Simulation summary

compound	space group	functional	density of states within about 0.4 eV of the Fermi energy [states/eV per atom]
Ni2Si	Pnma	revPBE	0.420